crystal; symmetry; system; functional; remark; result
zinc-blende GaAs; F-43m; Se on As's site next to Si on As's site, charge 0, Cs symmetry, local vibrational mode: the highest of 3; HSE06 at r2SCAN's lattice; -; harmonic frequency calculated in the 64-atom host supercell with one k-point 404 1/cm
alpha-Al2O3; -; interstitial Ag, net spin 1 μB at charge 0 and 0 μB at charge -1, in a metastable form at charge 0; r²SCAN; "one charge is never the lowest (negative U); one vibration describes it poorly; such barriers missed their lab check, and real ones can be far lower"; "classical electron-capture energy barrier from the crossing of the configuration-coordinate curves, initial charge 0 0.00 eV; Marcus activation energy for electron capture by the defect in charge state 0 0.00 eV; Marcus hole-capture barrier, q = -1 2.15 eV"
a-Ga-Zn-O (cation ratio Ga:Zn = 1:1); -; "H atom (of a hydroxyl; nearest O at 0.977 and 1.74 Å; its O has Zn at 1.92 Å (which has 3 O), Zn at 1.96 Å (4 O), Zn at 2.38 Å (6 O)) at interstitial H (charge -1; as a hydroxyl; nearest metals Zn at 2.4 Å, Zn at 2.5 Å, Ga at 2.6 Å, Ga at 2.7 Å and Zn at 2.7 Å)"; HSE06 on r2SCAN geometries; "such values missed their lab check, which had only other elements; a learned potential made the glass; metals trap two of the electrons; includes a lasting rearrangement of the glass"; "²H quadrupole coupling constant C_Q 0.249 MHz; electric field gradient asymmetry parameter 0.04"
amorphous-phase TiSi2O6; -; reaction Ti-O + NH3 → Ti-NH2 + H-O of one molecule with one Ti-O bond, at one 1.82 Å bond picked for a low transition state, with the attacked Ti bonded to 6 O, and the leaving O to 1 Si and 1 Ti at an angle of 140° to the bond; r2SCAN+rVV10; "barely checked against measurements; a learned potential made the glass; other bonds change too; probably about 0.2 eV too low, to judge by coupled cluster on molecules; the search is unsure in glasses with a metal; the attacked bond doesn't fully break"; barrier height ΔE‡ relative to the infinitely separated molecule and glass 0.13 eV